We ran r2SCAN+rVV10 on the etch step CF4(g) → CF3 (near the surface, with no covalent bond to it) + F (on 1 Cu), with the surface's Cu-Cu and Cu-Cu formed (CF4 breaking its C-F bond) on adsorbate-free Cu2O(111) (A_cell = 1.24 nm²) (remark: the surface is metastable, as it has a lower form; charges from the smooth valence density) and found that its Bader charge of the reacting Cu atom at the transition state is 0.63 e, its Bader charge of the reacting O atom at the transition state is -1.02 e, its Bader charge of the reacting C atom at the transition state is 2.11 e and its Bader charge of the reacting F atom at the transition state is -0.67 e.